Compound	Symmetry	Functional	Remark	Enthalpy of mixing ΔH_mix from the P21/c end members SnGeO4 and ZrGeO4 [meV/atom]
triclinic ZrSnGe2O8	P-1, no. 2	MACE-MPA-0 (machine-learned potential)	doubtful: the cell and its end members may not have kept one structure	-1.369